Calculated properties

PBEsol gives Fe in an interstitial position (Fe$_\text{i}$) in diamond (C) (at the lowest point of the migration energy curve) (remark: the same calculation in r2SCAN missed its lab check) a charge-state +1 relaxation volume, Fermi level pinned to the valence band edge of 14.8 Å^3 and a ΔV$_{rel}$ (q = +1, E$_F$ = E$_C$) of 15.7 Å^3.